crystal  case  method  remark  result
gas-phase reaction SiH3(NC4H8) → SiH3 + NC4H8  NC4H8: pyrrolidino  PBE0-D3(BJ)  -  d(Si-N) to the leaving ligand in the reactant 1.714 Å; summed Wiberg-Mayer bond order to the departing ligand 0.89; relaxed force constant of the cleaved bond, before cleavage 408 N/m; Bader fragment charge of the leaving ligand before dissociation -0.77 e; De (frozen fragment geometries) 383 kJ/mol
gas-phase reaction SiH2(NHtBu)2 → SiH2(NHtBu) + NHtBu  -  PBE0-D3(BJ)  -  d(Si-N) to the leaving ligand in the reactant 1.719 Å; summed Wiberg-Mayer bond order to the departing ligand 0.87; relaxed force constant of the cleaved bond, before cleavage 406 N/m; Bader fragment charge of the leaving ligand before dissociation -0.78 e; De (frozen fragment geometries) 419 kJ/mol
gas-phase reaction SiH3(NEtMe) → SiH3 + NEtMe  -  PBE0-D3(BJ)  -  d(Si-N) to the leaving ligand in the reactant 1.716 Å; summed Wiberg-Mayer bond order to the departing ligand 0.89; relaxed force constant of the cleaved bond, before cleavage 422 N/m; Bader fragment charge of the leaving ligand before dissociation -0.77 e; De (frozen fragment geometries) 380 kJ/mol
gas-phase reaction SiF3(NMe2) → SiF3 + NMe2  -  PBE0-D3(BJ)  -  d(Si-N) to the leaving ligand in the reactant 1.671 Å; summed Wiberg-Mayer bond order to the departing ligand 0.89; relaxed force constant of the cleaved bond, before cleavage 526 N/m; Bader fragment charge of the leaving ligand before dissociation -0.74 e; De (frozen fragment geometries) 439 kJ/mol
gas-phase reaction Si(NMe2)2 → Si(NMe2) + NMe2  -  PBE0-D3(BJ)  -  d(Si-N) to the leaving ligand in the reactant 1.730 Å; summed Wiberg-Mayer bond order to the departing ligand 1.05; relaxed force constant of the cleaved bond, before cleavage 393 N/m; Bader fragment charge of the leaving ligand before dissociation -0.76 e; De (frozen fragment geometries) 352 kJ/mol
the gas-phase reaction SiCl3(NC4H8) → SiCl3 + NC4H8  NC4H8: pyrrolidino  PBE0-D3(BJ)  -  d(Si-N) to the leaving ligand in the reactant 1.680 Å; summed Wiberg-Mayer bond order to the departing ligand 0.89; relaxed force constant of the cleaved bond, before cleavage 466 N/m; Bader fragment charge of the leaving ligand before dissociation -0.73 e; De (frozen fragment geometries) 412 kJ/mol
gas-phase reaction Si(SiH3)(NMe2)3 → Si(SiH3)(NMe2)2 + NMe2  -  PBE0-D3(BJ)  -  d(Si-N) to the leaving ligand in the reactant 1.725 Å; summed Wiberg-Mayer bond order to the departing ligand 0.81; relaxed force constant of the cleaved bond, before cleavage 393 N/m; De (frozen fragment geometries) 390 kJ/mol
gas-phase reaction SiCl3(NiPr2) → SiCl3 + NiPr2  -  PBE0-D3(BJ)  -  d(Si-N) to the leaving ligand in the reactant 1.680 Å; summed Wiberg-Mayer bond order to the departing ligand 0.91; relaxed force constant of the cleaved bond, before cleavage 492 N/m; Bader fragment charge of the leaving ligand before dissociation -0.72 e; De (frozen fragment geometries) 417 kJ/mol
the gas-phase reaction SiF4(NCMe) → SiF4 + MeCN  NCMe: acetonitrile  PBE0-D3(BJ)  a ligand is only loosely held  d(Si-N) to the leaving ligand in the reactant 2.955 Å; summed Wiberg-Mayer bond order to the departing ligand 0.06; Bader fragment charge of the leaving ligand before dissociation 0.02 e; De (frozen fragment geometries) 20 kJ/mol
gas-phase reaction Si(NEt2)(OMe)3 → Si(OMe)3 + NEt2  -  PBE0-D3(BJ)  -  d(Si-N) to the leaving ligand in the reactant 1.698 Å; summed Wiberg-Mayer bond order to the departing ligand 0.85; relaxed force constant of the cleaved bond, before cleavage 460 N/m; Bader fragment charge of the leaving ligand before dissociation -0.77 e; De (frozen fragment geometries) 439 kJ/mol
the gas-phase reaction Si(NMe2)3(OMe) → Si(NMe2)2(OMe) + NMe2  -  PBE0-D3(BJ)  -  d(Si-N) to the leaving ligand in the reactant 1.715 Å; summed Wiberg-Mayer bond order to the departing ligand 0.82; relaxed force constant of the cleaved bond, before cleavage 427 N/m; Bader fragment charge of the leaving ligand before dissociation -0.78 e; De (frozen fragment geometries) 418 kJ/mol
the gas-phase reaction SiH3(NEt2) → SiH3 + NEt2  -  PBE0-D3(BJ)  -  d(Si-N) to the leaving ligand in the reactant 1.716 Å; summed Wiberg-Mayer bond order to the departing ligand 0.90; relaxed force constant of the cleaved bond, before cleavage 422 N/m; Bader fragment charge of the leaving ligand before dissociation -0.77 e; De (frozen fragment geometries) 384 kJ/mol